formula, symmetry, case, measured, method, remark, calculated band gap [eV]
K2SeI4, I4/mmm, +3.38% shear strain between [001] and [110], -, r2SCAN, -, 1.6
SrSnS₂, No. 166, fixed SrPbS₂ cell, -, DSH, -, 2.1
K₂NaNbO₈, No. 121, -, -, DD-RSH-CAM, -, 7.5
zinc blende ZnSe, -, "ε_[001] = -1.5%, uniaxial", "unstrained ZnSe (sphalerite, F-43m): band gap = 2.58 eV (at Γ)", evGW0@PBEsol, -, 2.5
BaBO₃, No. 1, under 1.5 GPa pressure, -, OFR2, -, 3.6
CdGa₂Se₄, No. 111, -, "CdGa2Se4 (I-4): band gap = 2.43 eV (single crystal, photoelectric measurements)", HSE06, -, 1.9
LaAuOS, No. 67, -, -, PBE0, -, 2.3
Co2Zn2Si, P-3m1, on the lattice of Co2Al2Si, -, HISS, -, 0.0
ordered Si₀.₅Ge₀.₁Sn₀.₄, No. 119, under 2 GPa pressure, -, HSE06, -, 0.8
BaNiO3, Pm-3m, -, -, PBEsol+DMFT, -, 0.0
AgCuCdSnSe₄, No. 82, -, -, HSE06, -, 0.6
ordered AgGaS₁.₅Te₀.₅, No. 5, -, -, WC, -, 0.7
AgGa₃As₂S₂, No. 115, fixed AgGa₃As₂Se₂ cell, -, MS2, -, 0.3
RbLiZrF₆, No. 149, fixed CsLiZrF₆ cell, -, HSE06, -, 9.1
Hf₂WPd, No. 123, "ε_[110] = +1.5%, uniaxial", -, r2SCAN, -, 0.0
γ-TiAl, P4/mmm, -, "TiAl (phase not stated): band gap = 0 eV (metallic, no gap)", GAM, -, 0.0
Sc5AlN6, Pmmm, -, -, AM05, doubtful: the gap is so narrow that the bands may be crossed or inverted, 0.1
HfRh2Cu, P4/mmm, -, -, r2SCAN, -, 0.0
CuCdVO₄, No. 63, -, -, PBEsol, -, 1.1
LaAgNiZn, No. 160, fixed LaRhNiZn cell, -, HSE06, -, 0.0
Hf₂WRu, No. 123, -, -, r2SCAN, -, 0.0
SnZn3Se3Te, P3m1, -, -, HISS, -, 1.1
PbSc₂RuO₆, No. 146, -, -, r2SCAN, doubtful: the gap is so narrow that the bands may be crossed or inverted, 0.0
Mg5Ti3, I4/mmm, -, -, HISS, -, 0.0
HfCu₄Ga, No. 216, -, -, WC, -, 0.0
ordered Al₀.₅Ga₀.₅PO₄, No. 8, fixed AlGaV₂O₈ cell, -, DD-r²SCANH+SOC, -, 4.8
B₂NP, No. 115, -, -, TASK, -, 0.8
RbLi2YCl6, R-3, at 6 GPa, -, BLYP, -, 5.2
Sc₂RuP, No. 38, -, -, HSE06, -, 0.0
Ca₂Pb₃Bi₂O₂, No. 115, -, -, HSE06, doubtful, 0.3
In₂GaP₃, No. 119, -, -, r²SCANh, -, 1.7
Fr2KTl3Cl6, Amm2, -, -, HISS+SOC, -, 4.0